Calculated properties

When NaInCl3 [P2_1, monoclinic] (temperature: 900, bands: hse06, carriers: electrons, doping: 19) is calculated with perturbation theory (r2SCAN), the high-frequency dielectric constant ε_∞ used in the AMSET calculation is 3.2.

When TbAlSi2 [P-3m1, trigonal] is calculated with r2SCAN, with independent particles, the 193 nm k value of the film is 2.38, the refractive index n of the film at 193 nm is 0.88 and the thickness giving an optical density (OD) of 3 at a wavelength of 193 nm is 48 nm.

When cubic BAs [F-43m] is calculated with r2SCAN+rVV10, the magnetic moment is 0.0 μB per atom.

We ran DFT (r2SCAN) on Sc4As3S [Cmmm, orthorhombic] and found that its hyperbolic window width ΔE is 0.00 eV, its chroma C* is 3, its L* is 67, its red–green coordinate a* is -2, its b* color value (+ yellow, − blue) is -1 and its minimum principal-axis plasma energy ħω_p,min is 3.92 eV.

We ran r2SCAN+rVV10 on a (332) slab of In2Ga [I4/mcm, tetragonal] and found that its surface energy is 0.6 J/m².

We ran DFT (r2SCAN) on MgMnTe2 [I-42d, tetragonal] (temperature: 300) (remark: without scattering by spins) and found that its r2SCAN Boltzmann-transport lattice thermal conductivity κ_l along the best-conducting direction at 300 K is 12.17 W m⁻¹ K⁻¹, its average LTC at 300 K excluding isotope scattering, from r2SCAN Boltzmann transport calculations is 12.38 W m⁻¹ K⁻¹, its aa component of the lattice thermal conductivity tensor at 300 K (BTE with r2SCAN force constants) is 12.17 W m⁻¹ K⁻¹, its r2SCAN lattice thermal conductivity κ_L in the b direction at 300 K from the phonon Boltzmann equation is 12.17 W m⁻¹ K⁻¹ and its c-axis κ_lat at 300 K from first-principles Boltzmann transport (r²SCAN) is 11.78 W m⁻¹ K⁻¹.

When La4Cu3O4S4 [I-42m, tetragonal] is calculated with DFT (r2SCAN), the r2SCAN resistivity of a square wire of width 8 nm at 300 K, including any spin-orbit correction is 105.8 μΩ·cm, the electron transport relaxation time τ_tr at 300 K (Drude model, r2SCAN, incl. any SOC correction) is 18.6 fs, the electrical resistivity due to phonon scattering at 77 K in the Ziman approximation, using r2SCAN with any correction for spin-orbit interaction is 16.34 μΩ·cm, the plasma frequency (r2SCAN, with any SOC correction) is 1.59 eV, the phonon-limited (1/ρ)(dρ/dT) at T = 300 K is 0.367 % per K and the maximum-to-minimum directional resistivity ratio from r2SCAN with any spin-orbit coupling correction is 4.64.

We ran hybrid DFT (HSE06) on TlYP2Se6 [P21] and found that its calculated band-gap energy is 2.2 eV.

When YCoSn [Pnma, orthorhombic] is calculated with DFT (r2SCAN), the density ρ is 7.00 g cm⁻³, the E_hull (compound itself excluded from the hull) is 66 meV atom⁻¹, the cohesive energy of the solid is 4.54 eV per atom and the DOS at E_F is 0.53 per eV per atom.

When ScGaTe3 [Cmc2_1, orthorhombic] is calculated with AMSET without the carriers' screening of phonons (r2SCAN's bands fitted to HSE06's, with spin-orbit coupling), the fraction of electron scattering due to polar phonons in the pure crystal at 900 K is 93 %, the ratio of the maximum n-type power factor along the best axis to the worst-axis power factor at the same carrier concentration (AMSET, 900 K) is 113.3, the peak n-type thermoelectric power factor S²σ at 900 K along the most favorable axis, from AMSET is 33.0 μW/(cm K²), the electron conductivity σ_n at 900 K (10¹⁹ electrons/cm³, AMSET) is 31 S/cm and the electron mobility at n = 10¹⁹ cm⁻³ and 900 K (AMSET) is 18 cm²/Vs.

When GdAg4Cd [F-43m] is calculated with DFT (r2SCAN), the bulk modulus K is 90 GPa.

When ordered InAs0.5P0.5 [P-4m2, tetragonal] is calculated with DFT (r2SCAN), the density ρ is 5.15 g cm⁻³, the E_hull (compound itself excluded from the hull) is 6 meV atom⁻¹ and the cohesive energy of the solid is 3.14 eV per atom.